First-principles data

Calculations on an ordered monolayer of the carboxylic acid C8H8O2 (R-COOH → RCOO* + H*, R = benzyl, H* on a surface anion) on bare monoclinic WO3(001) with BEEF-vdW on rev-vdW-DF2 geometries (remark: not checked against measurements; a small difference, which magnifies errors; at one density or more, protons moved, so the layer isn't quite the equation's product) yield an incremental reaction energy per added molecule (1.84 → 3.69 nm⁻², negative if exothermic) of -1.2 eV.
With rev-vdW-DF2, we obtain for an ordered monolayer of the thiol C11H25NS (R-SH → RS* + ½ H2, R = 11-aminoundecyl) on clean Pt(111) single-crystal surface (remark: not checked against measurements; a small difference, which magnifies errors) an incremental reaction energy per added molecule (3.75 → 4.28 nm⁻², negative if exothermic) of -1.9 eV and an incremental reaction energy per added molecule (4.28 → 5.00 nm⁻², negative if exothermic) of -1.6 eV.
Calculations on an ordered monolayer of the thiol C6H5F9S (R-SH → RS* + H*, R = 1H,1H,2H,2H-perfluorohexyl, H* on a surface anion) on pristine (110) surface of rutile SnO2 with optB88-vdW on rev-vdW-DF2 geometries (remark: not checked against measurements; sensitive to the slab's thickness; a small difference, which magnifies errors) yield an incremental reaction energy per added molecule (1.86 → 2.33 nm⁻², negative if exothermic) of -2.6 eV and an incremental reaction energy per added molecule (2.33 → 3.11 nm⁻², negative if exothermic) of -2.3 eV.
With optB88-vdW on rev-vdW-DF2 geometries, we obtain for an ordered monolayer of the phosphonic acid C10H6F17O3P (R-PO(OH)2 → RPO3H* + ½ H2, R = 1H,1H,2H,2H-perfluorodecyl) on clean Rh(111) single-crystal surface (remark: not checked against measurements; a small difference, which magnifies errors) an incremental reaction energy per added molecule (2.30 → 2.68 nm⁻², negative if exothermic) of -3.7 eV and an incremental reaction energy per added molecule (2.68 → 3.22 nm⁻², negative if exothermic) of -3.1 eV.
With rev-vdW-DF2, we obtain for an ordered monolayer of the carboxylic acid C3H6O2 (R-COOH → RCOO* + ½ H2, R = ethyl) on clean Ta(110) single-crystal surface (remark: not checked against measurements; a small difference, which magnifies errors; at one density or more, a carboxylate has bent over, and binds through its carbon too) an incremental reaction energy per added molecule (3.72 → 4.35 nm⁻², negative if exothermic) of -2.4 eV and an incremental reaction energy per added molecule (4.35 → 5.21 nm⁻², negative if exothermic) of -2.7 eV.
Calculations on an ordered monolayer of the phosphonic acid C18H39O3P (R-PO(OH)2 → RPO3H* + ½ H2, R = octadecyl) on unfunctionalized TiN(100) with BEEF-vdW on rev-vdW-DF2 geometries (remark: not checked against measurements; a small difference, which magnifies errors) yield an incremental reaction energy per added molecule (3.20 → 3.74 nm⁻², negative if exothermic) of -4.1 eV and an incremental reaction energy per added molecule (3.74 → 4.48 nm⁻², negative if exothermic) of -3.4 eV.
With rev-vdW-DF2, we obtain for an ordered monolayer of the thiol C18H38S (R-SH → RS* + H*, R = octadecyl, H* on a surface anion) on pristine (110) surface of rutile GeO2 (remark: not checked against measurements; sensitive to the slab's thickness; a small difference, which magnifies errors) an incremental reaction energy per added molecule (2.80 → 3.74 nm⁻², negative if exothermic) of -2.1 eV.
With optB88-vdW on rev-vdW-DF2 geometries, we obtain for an ordered monolayer of the carboxylic acid C13H26O2 (R-COOH → RCOO* + H*, R = dodecyl, H* on a surface anion) on wurtzite ZnO, clean (10-10) surface (remark: not checked against measurements; a small difference, which magnifies errors) an incremental reaction energy per added molecule (2.98 → 3.98 nm⁻², negative if exothermic) of -2.8 eV and an incremental reaction energy per added molecule (3.98 → 4.47 nm⁻², negative if exothermic) of -2.8 eV.